Calculated properties

crystal; symmetry; case; functional; remark; result
wurtzite ZnO; P63mc; Ag on Zn's site next to a vacancy of O, in its lowest form at each charge; r²SCAN; not checked against measurements; "charge-state transition level (+/-) referenced to the VBM 0.60 eV; pressure derivative of the (+1/-1) level position above the valence-band maximum -42 meV/GPa; pressure coefficient of EC − ε(+1/-1) 52 meV/GPa"
V_O+H complex in a-InSnO with In:Sn = 5:1; -; site-averaged, Fermi level at the conduction band minimum (n-type limit), ½O2 and ½H2 references; HSE06; "a learned potential made the glass; not checked against measurements; some of its traps are shallow in r2SCAN, and may ionise in a larger cell; at some sites another trap is over 1 eV lower"; formation energy of the defect in the -1 charge state 5.07 eV